Computed values

1. Li2MgH4 (#227), temperature: 600, bands: hse06, doping: 21: Boltzmann transport at a constant relaxation time (r2SCAN's bands fitted to HSE06's, with spin-orbit coupling) n-type Seebeck coefficient S (CRTA, n = 10²¹ cm⁻³, T = 600 K) -139 μV/K, inertial (conductivity) effective mass at 10²¹ electrons/cm³ and 600 K 0.83 m₀, n-type Fermi surface complexity factor N_v*K* (10²¹ cm⁻³, 600 K) 6.0, doping-optimized n-type power factor at 600 K for a 10 fs scattering time 65.3 μW/(cm K²), doping-optimised n-type power factor along the most favourable axis at 600 K for a 10 fs scattering time 65.3 μW/(cm K²), n-type power factor anisotropy at 600 K (best-axis peak over worst-axis value at the same doping) 1.0
2. Ca2AlVO6 (#14), temperature: 600, bands: hse06, doping: 21: Boltzmann transport at a constant relaxation time (r2SCAN's bands fitted to HSE06's, with spin-orbit coupling) n-type Seebeck coefficient S (CRTA, n = 10²¹ cm⁻³, T = 600 K) -203 μV/K, inertial (conductivity) effective mass at 10²¹ electrons/cm³ and 600 K 2.17 m₀, n-type Fermi surface complexity factor N_v*K* (10²¹ cm⁻³, 600 K) 3.4, doping-optimized n-type power factor at 600 K for a 10 fs scattering time 53.3 μW/(cm K²), doping-optimised n-type power factor along the most favourable axis at 600 K for a 10 fs scattering time 55.6 μW/(cm K²), n-type power factor anisotropy at 600 K (best-axis peak over worst-axis value at the same doping) 1.1
3. KAg3TiSe4 (#215): a constant relaxation time in r2SCAN with spin-orbit coupling n-type Seebeck coefficient S (CRTA, n = 10²¹ cm⁻³, T = 600 K) -148 μV/K, S (p-type, 10²¹ cm⁻³, 600 K, constant τ) 110 μV/K
4. Ag3NbS4 (#215), temperature: 600, bands: hse06, doping: 21: Boltzmann transport at a constant relaxation time (r2SCAN's bands fitted to HSE06's, with spin-orbit coupling) n-type Seebeck coefficient S (CRTA, n = 10²¹ cm⁻³, T = 600 K) -129 μV/K, inertial (conductivity) effective mass at 10²¹ electrons/cm³ and 600 K 2.26 m₀, n-type Fermi surface complexity factor N_v*K* (10²¹ cm⁻³, 600 K) 1.1, doping-optimized n-type power factor at 600 K for a 10 fs scattering time 23.3 μW/(cm K²), doping-optimised n-type power factor along the most favourable axis at 600 K for a 10 fs scattering time 23.3 μW/(cm K²), n-type power factor anisotropy at 600 K (best-axis peak over worst-axis value at the same doping) 1.0